Calculated properties

1. SnB₂TiO₆ in R-3, no. 148: HISS theoretical minimum direct band gap 3.695 eV
2. Cu₂Sr in I4₁/amd, no. 141: PBEsol lowest optical-branch frequency at the BZ center (negative for an imaginary mode) 88.53 cm^-1, ρab (phonon-limited, 300 K) 16.51 μΩ·cm, ρph(300 K) along c 8.170 μΩ·cm, λep 0.201, electronic mean free path at T = 300 K 15.23 nm
3. NbP in Cmcm, no. 63: r2SCAN E_form -0.82 eV per atom
4. YNa₃O₃ in Pm-3m, no. 221: OFR2 mean atomic volume 14.2 Å3/atom
5. Zn₂LaGe₂ in P-3m1, no. 164: r2SCAN+SOC E_form -0.45 eV per atom
6. half-Heusler NiYSb: PBEsol theoretical bandgap energy 0.31 eV
7. Ga₂SrH₆ in R3m, no. 160: GAM (remark: doubtful) hole conductivity effective mass (directional harmonic mean) 1.179 mₑ
8. Mn₃Si in Pm-3n, no. 223, on the lattice of Mo3Si: PBEsol average nearest-neighbor distance 2.503 Å, ⟨dNN⟩ (Mn site, 14-fold coordination) 2.825 Å
9. Pt₇Ru in Fm-3m, no. 225: PBEsol+SOC (remark: doubtful: it includes the strain energy of another functional's geometry) E_form 0.05 eV per atom
10. AgCuCaBa in Amm2, no. 38: r2SCAN λep 0.334, electronic mean free path at T = 300 K 7.261 nm
11. Pb2Cd2S3Se in R-3m, +1.2% shear strain between [1-100] and [0001]: HSE06 lowest optical-branch frequency at the BZ center (negative for an imaginary mode) 43.52 cm^-1
12. Bi₃Al₃Cd₃SeS₂ in Cm, no. 8, on the lattice of Cd3Ga3Bi3SeS2: r2SCAN (remark: without LO-TO splitting) highest optical phonon frequency at Γ 394 cm^-1
13. AlGa₅P₆ in P31m, no. 157: r2SCAN lowest optical-branch frequency at the BZ center (negative for an imaginary mode) 84.90 cm^-1, isotropic average of the lattice thermal conductivity tensor at 300 K 67.72 W m-1 K-1, κL perpendicular to c at 300 K 68.74 W m-1 K-1, c-axis component of the lattice thermal conductivity tensor at 300 K 65.69 W m-1 K-1, direction-averaged lattice contribution to the thermal conductivity at 300 K with every element isotopically pure 69.89 W m-1 K-1
14. CuPt₂Co in P4/mmm, no. 123: optPBE-vdW magnetic moment 0.63 μB per atom
15. GaAl4P5 in I-4: SCAN (remark: doubtful: it includes the strain energy of another functional's geometry) E_form -0.69 eV per atom
16. In₄CuAu in P4/mmm, no. 123, -0.5% biaxial strain in the (110) plane: PBEsol theoretical bandgap energy 0.00 eV
17. TeAsCl in P6₃mc, no. 186: r2SCAN+D3(BJ) mean atomic volume 26.8 Å3/atom
18. CdZr₃C in Pm-3m, no. 221, on the lattice of Zr3InC: HSE06 D(E) averaged from about 0.2 eV below to about 0.2 eV above EF 0.415 states/eV per atom
19. RbCsH₂S₂ in Pm, no. 6: MACE-MPA-0 (machine-learned potential) (remark: doubtful: the cell is unstable against strain in DFT) GH 6.94 GPa, Hill-averaged Young's modulus 17.54 GPa, Voigt-Reuss-Hill Poisson ratio ν_VRH 0.264, longitudinal sound velocity vl (polycrystalline) 2.865 km s⁻¹, aggregate shear-wave velocity VS 1.622 km s⁻¹, Debye temperature ΘD from the average sound velocity 173.1 K
20. ZnFeLu₂O₆ in R-3, no. 148: MACE-MPA-0 (machine-learned potential) mean atomic volume 11.8 Å3/atom
21. RhIrW₂ in P4/mmm, no. 123: PBEsol room-temperature resistivity 7.6 μΩ·cm
22. LiCsI₂ in P4/nmm, no. 129, -3% uniaxial strain along [001]: PBEsol+D3+SOC theoretical minimum direct band gap 3.550 eV
23. SnZn₄S₅ in I4/mmm, no. 139: r2SCAN D(E) averaged from about 0.2 eV below to about 0.2 eV above EF 0.148 states/eV per atom
24. HgPb₂ZnS₄ in P-42m, no. 111: HSE06 E_form -0.42 eV per atom